First-principles data

According to rSCAN, tetragonal ordered AlP0.75As0.25 (I-42m) ((001)-plane biaxial strain: -0.5%) has a hole mass (harmonic mean over directions) of 0.358 m_e, an energy relative to the unstrained cell of 0.478 meV/atom and a mean in-plane stress, positive in tension of -0.685 GPa.
When unstrained TiO2 (anatase, I41/amd) is measured, the hole mass is 0.8 m_e (298 K). According to PBE, cubic TiO2 (Fm-3m) (constrained to the ZrO2 lattice) has a hole mass (harmonic mean over directions) of 0.567 m_e.
At the PBEsol level, Cr2O3 (R-3c) (+2% biaxial strain in the (10-10) plane, other dimensions held) (remark: doubtful) shows a hole mass (harmonic mean over directions) of 2.482 m_e.
According to PBE, Sr2HfTiO6 (Pmm2) (+1.5% biaxial strain in the (001) plane) has a hole mass (harmonic mean over directions) of 1.381 m_e.
According to LDA, trigonal ordered Sn0.25Si0.75O2 (P3m1) (remark: doubtful) has a hole mass (harmonic mean over directions) of 2.132 m_e.
At the LDA level, trigonal Al6PAs2Sb3 (P3m1) ((0001)-plane biaxial strain: +1.5%) shows a hole mass (harmonic mean over directions) of 0.257 m_e, an energy relative to the unstrained cell of 4.860 meV/atom and a mean in-plane stress, positive in tension of 2.011 GPa.
At the PBE level, ScYO3 (R-3c) (at 5 GPa) shows a hole mass (harmonic mean over directions) of 0.826 m_e.
At the r2SCAN level, quartz (SiO2) (P3121) ((0001)-plane biaxial strain: -1.2%) (remark: doubtful) shows a hole mass (harmonic mean over directions) of 3.282 m_e.